Formula; Space group; System; Theory; Result
TiV2O4; Fd-3m; (210) surface plane; r2SCAN+U; specific surface energy 1.72 J/m2
SrNb2O4; Pbcm; -; HSEsol; heat of formation -2.86 eV atom⁻¹
RbCdAuS2; Pcca; -; DFT (r2SCAN); "ρ 5.50 g/cm³; energy above the convex hull of competing phases 1 meV per atom; cohesive energy Ec 3.07 eV atom⁻¹"
In3Se4; R-3m; -; vdW-DF3-opt2; mean atomic volume 25.3 Å^3/atom
Gd4Bi3; I-43d; -; r2SCAN+rVV10; "largest atom-resolved magnetic moment 7.41 μB; saturation magnetic polarisation Js 1.72 T; absolute spin polarisation at the Fermi level 100 %; lowest energy among non-FM spin configurations, referenced to FM 97 meV per magnetic atom"
Mg2AlAsN4; P1; (110) surface; DFT (r2SCAN); specific surface energy 1.63 J/m2
Be8Si8Sb15As; C2; -; HSEsol; "ρ 4.86 g/cm³; energy above the convex hull of competing phases 32 meV per atom"
Ir3Si2; P-3m1; -; r2SCAN, Reuss's bound at 300 K; r2SCAN-calculated K_Reuss at 300 K 247.8 GPa